Simulation summary

Within r2SCAN on HSE06 geometries, a substitutional gold impurity at the zirconium site (Au_Zr) in monoclinic ZrO2 (space group P2_1/c, No. 14) (charge 0, spin 1/2, about C1 symmetry, nucleus: Zr with 7 O at 2.08 to 2.18 Å, 2.08 Å from the atom with the most spin) (remark: this charge is never the stable one) is found to have a ⁹¹Zr quadrupole coupling constant C_Q of -40.7 MHz and a N↑ − N↓ in the atom's Voronoi cell of -0.019 electrons.
C on O's site next to La on Hf's site in HfZrO4 (space group Pc) (polar orthorhombic phase, Hf and Zr in alternate (001) planes, charge 0, spin 1/2, on the O site with 2 Hf and 2 Zr at a mean 2.19 Å, about C1 symmetry, nucleus: Zr with 7 O at 2.00 to 2.58 Å and 1 C at 2.15 Å, 2.15 Å from the atom with the most spin) was studied in DD-PBE0 on HSE06 geometries (remark: this charge is never the stable one; the sign means little, as η is near 1), where its ⁹¹Zr quadrupole coupling constant C_Q equals -39.2 MHz.